Computed values

crystal, symmetry, case, functional, remark, result
Cd8SeTe7, Pmm2, on the lattice of Hg8SeTe7, HSE06 hybrid DFT, -, theoretical E_gap 1.34 eV
W3TaS4Te4, Pm, -, optPBE-vdW, doubtful: it includes the strain energy of another functional's geometry, E_form -0.49 eV atom⁻¹